{"formula": "SnCuPd4", "sg": "No. 12", "xc": "HISS", "density of states within about 0.4 eV of the Fermi energy [states/eV per atom]": 0.270}